r2SCAN+SOC predicts that the La(Ca) defect in CaPd₂Sb (Pnma, no. 62) (1 out of 8) has a N(E) within ~0.4 eV of EF of 0.308 states/eV per atom. r2SCAN+rVV10 gives Ag₂Zn₈Ga (C2/m, no. 12) a N(E) within ~0.4 eV of EF of 0.265 states/eV per atom.